[MACE-MPA-0 (machine-learned potential)] Hf5Al2C3 [R-3m]: lowest zone-centre optic mode frequency (negative when imaginary) = 45.90 1/cm